DFT results

Ba4Ti3O10 in I4/mmm, No. 139
functional: GGA-PBEsol
mean atomic volume: 13.5 Å3/atom

Hf2SiGe3 in C2, No. 5
functional: PET-OMAD-S (machine-learned potential)
mean atomic volume: 16.9 Å3/atom

Sr2CrTaO6 in P4/mbm
functional: LAK
remark: not the ground state; doubtful: it includes the strain energy of another functional's geometry
configurational energy (I4/m ordering taken as zero): 33.07 meV/atom

FeSeO in P21/c, No. 14, P = 5 GPa
functional: HSE
mean atomic volume: 11.7 Å3/atom

CuMoFe2Pt4 in P4/mmm, No. 123, (001) plane strained biaxially by -0.75%
functional: r²SCAN
mean atomic volume: 14.0 Å3/atom

C4H10N2S4 in P21/c, No. 14
functional: PBE0
theoretical minimum direct band gap: 2.447 eV

Ba3Ag2Bi4 in C2/m, No. 12
functional: WC
electronic density of states near the Fermi level (within about 0.2 eV): 0.308 states/eV per atom

Sn5Pb4Si3 in P3m1, +3% biaxial strain in the (11-20) plane
functional: r²SCAN
electronic density of states near the Fermi level (within about 0.4 eV): 0.236 states/eV per atom
E_strained − E_unstrained: 15.54 meV/atom
mean in-plane stress (negative in compression): 2.420 GPa

purple gold (AuAl2)
functional: PET-OMAD-S (machine-learned potential)
remark: without LO-TO splitting
highest optical phonon frequency at Γ: 260 1/cm

HgPbSTe in R3m, No. 160
functional: HSE
theoretical minimum direct band gap: 0.793 eV
hole effective mass (harmonic mean over directions): 0.465 mₑ

Ni3Ir4 in I4/mmm, No. 139
functional: SOGGA
electronic density of states near the Fermi level (within about 0.2 eV): 1.375 states/eV per atom

PbMg2Se2Te in P3m1, No. 156
functional: SCAN+rVV10
hole effective mass (harmonic mean over directions): 0.369 mₑ

In4Ga2Sb3As3 in P-4m2, No. 115
functional: SG4
bulk modulus B: 52 GPa

CoIr5Si3 in I-4m2, No. 119
functional: GGA-PBEsol
remark: without LO-TO splitting
highest optical phonon frequency at Γ: 413 1/cm

Cd6Se5Te in P-3m1, No. 164
functional: GGA-PBEsol
enthalpy of formation: -0.43 eV atom⁻¹

WMoAs2Br2 in P3m1, No. 156, (0001) plane strained biaxially by +2%
functional: vdW-DF
hole effective mass (harmonic mean over directions): 3.579 mₑ

Os4Al in I4/m
functional: DFT-LDA
theoretical energy gap: 0.00 eV

Cu2Sc3AlO8 in R-3m
functional: r²SCAN
electronic density of states near the Fermi level (within about 0.4 eV): 0.239 states/eV per atom
spin polarisation near the Fermi level: -89.43 %
max. atomic spin moment m_s: 0.699 μB

Ta5S8 in C2/m, +1.6% biaxial strain in the (100) plane
functional: r2SCAN+D3(BJ)
theoretical energy gap: 0.00 eV

PICl6 in P-421m, at 2 GPa
functional: DD-RSH-CAM
theoretical minimum direct band gap: 4.972 eV
median energy of optical excitations: 10.97 eV

W2Mo2CrN5 in P3m1, No. 156, uniaxial strain ε = +1.5% along [0001]
functional: PET-OMat-S (machine-learned potential)
mean atomic volume: 10.1 Å3/atom

Tm2PdPtSb2 in P-4m2
functional: HISS
magnetization M: 0.67 Bohr magnetons per atom

La2CoGa8 in P4/mmm, -1% uniaxial strain along [100]
functional: r²SCAN
theoretical energy gap: 0.00 eV

AlIn5P4Sb2 in Cm
functional: HSE
theoretical minimum direct band gap: 0.651 eV

Al2In2SbTe3 in Imm2, No. 44
functional: DFT-LDA
electronic density of states near the Fermi level (within about 0.2 eV): 0.337 states/eV per atom

monoclinic CoGe in C2/m
functional: SevenNet-l3i5 (machine-learned potential)
mean atomic volume: 13.4 Å3/atom

PbHgZn2Te4 in P3m1, No. 156
functional: DFT-LDA
CBM effective mass: 0.40 mₑ

TaNi6Cd in P4/mmm, No. 123
functional: r2SCAN-L
remark: doubtful: it includes the strain energy of another functional's geometry
enthalpy of formation: -0.15 eV atom⁻¹

full-Heusler MnCo2Sn, +1.5% biaxial strain in (111), no Poisson relaxation
functional: HSE
electronic density of states near the Fermi level (within about 0.2 eV): 0.638 states/eV per atom
spin polarisation near the Fermi level: -57.39 %
max. atomic spin moment m_s: 3.853 μB
expt.: unstrained MnCo2Sn (L2_1, Fm-3m): ordered moment = 3.6 μB (for Mn)

silicon carbide in P3m1, No. 156, (11-20) plane strained biaxially by -1%
functional: evGW0@r2SCAN
theoretical minimum direct band gap: 4.035 eV
expt.: unstrained SiC (3C, F-43m): smallest direct gap = 5.8 eV (X5v-X1c critical point transition, assigned with band calculation, reflectivity)

MgAl10O16 in R3m, No. 160, uniaxial strain ε = +1.6% along [1-100]
functional: PBE0
theoretical energy gap: 7.26 eV

Cu2HgGeTe4 in C2, No. 5
functional: r²SCAN
mean atomic volume: 28.8 Å3/atom